First-principles data

r2SCAN+rVV10 predicts that the reaction OH* + EtOH → OEt* + H2O (surface group's replacement) on hydroxylated anatase TiO₂(001) surface with a terminal OH density of 4.7 nm⁻² (1.28 nm² supercell) has a Ti-O internuclear distance across the new bond in the optimized product structure of 1.82 Å.